Task: estimate the DFT-PBEsol result for a nanosheet of AlCl3 (aluminum trichloride) (-2% in-plane biaxial strain).
Answer: conduction band minimum below the vacuum level 2.2 eV

Task: estimate the DFT-PBE result for a sheet of GeBi2Te4 (+1% biaxial strain in its plane) (remark: doubtful).
Answer: conduction band minimum below the vacuum level 5.1 eV

Task: estimate the DFT-r2SCAN result for a nanosheet of WSSe (-0.8% in-plane biaxial strain) (remark: doubtful).
Answer: conduction band minimum below the vacuum level 4.1 eV

Task: estimate the DFT-r2SCAN result for a sheet of LaTe2I2.
Answer: conduction band minimum below the vacuum level 4.6 eV

Task: estimate the PBE+D3(BJ) result for a nanosheet of CdI2 (cadmium diiodide).
Answer: conduction band minimum below the vacuum level 3.9 eV

Task: estimate the DFT-PBE result for a sheet of VSe2.
Answer: conduction band minimum below the vacuum level 5.3 eV

Q: What does PBE+D3(BJ) give for a nanosheet of AlGaTe2 (+1.6% in-plane biaxial strain) (remark: doubtful)?
A: The conduction band minimum below the vacuum level is 3.6 eV.

Q: What does rVV10 give for a nanosheet of GeSb2Se2Te2 (-1% in-plane uniaxial strain perpendicular to the shortest lattice vector) (remark: doubtful)?
A: The conduction band minimum below the vacuum level is 4.1 eV.

Q: What does revTPSS give for a nanosheet of Ga2SeS (remark: doubtful)?
A: The conduction band minimum below the vacuum level is 3.8 eV.

Task: estimate the HSE06@PBE result for a sheet of Sn2S3Se (+1% biaxial strain in its plane) (remark: doubtful).
Answer: conduction band minimum below the vacuum level 4.9 eV

Q: What does MS2 give for a nanosheet of SnPbO2 (+1% in-plane uniaxial strain perpendicular to the shortest lattice vector)?
A: The conduction band minimum below the vacuum level is 2.2 eV.

Q: What does DFT-PBEsol give for a nanosheet of Ti4SeS7 (+1.5% uniaxial strain along the shortest lattice vector, other dimensions fixed) (remark: doubtful: the cells may differ in a second way, such as a distortion that only some of them made, so their differences needn't come from the stated change)?
A: The conduction band minimum below the vacuum level is 5.7 eV.